Calculated properties

N_O (4-fold site) in BiY₆O₁₂ (R3̄) (4.17% N doping) was studied in HSE06, where its density of electronic states g(E) within roughly 0.4 eV on either side of the Fermi level equals 0.074 states/eV per atom.
Within r²SCAN+D4, B4As3P (P63mc) (remark: doubtful: it includes the strain energy of another functional's geometry) is found to have a BP–BAs mixing energy (P63mc endmembers as reference) of 5.444 meV per atom.
Within SCAN+rVV10, At₂Br₅Cl (Cm) is found to have a volume of 34.4 A^3/atom.
Within r2SCAN, the (100) surface of Pd2Au2Bi (P4/mbm) (14.5 Å film) is found to have a density of electronic states g(E) within roughly 0.2 eV on either side of the Fermi level of 0.397 states/eV per atom.
Within LDA, Se_Ag (site 1 of 2) in Ag₃PS₄ (Pmn2₁) (1/12 substitution) (remark: doubtful: it includes the strain energy of another functional's geometry) is found to have a substitution energy E_sub of 1.43 eV.
PtTiS₃O (Cm) was studied in HSE06 (remark: doubtful: it includes the strain energy of another functional's geometry), where its ΔHf equals -0.89 eV atom⁻¹.
Cl_O in BaRb₂O₂ (C2/m) (1/14 substitution) was studied in SevenNet-l3i5 (machine-learned potential), where its substitution energy E_sub equals -1.14 eV.
Within r2SCAN, B_C in Mo₃Nb₃CN₅ (P3m1) (1/4 substitution) is found to have a substitution energy E_sub of 0.07 eV.